Simulation summary

Calculations on LaGaSi in #187 with r2SCAN-L yield an average DOS within approximately ±0.2 eV of the Fermi level of 0.310 states/eV per atom and an average Fermi velocity of 4.505 10⁵ m/s.

With HSE06+D3(BJ), we obtain for TaWS2Se2 in P3m1 an average DOS within approximately ±0.2 eV of the Fermi level of 0.343 states/eV per atom.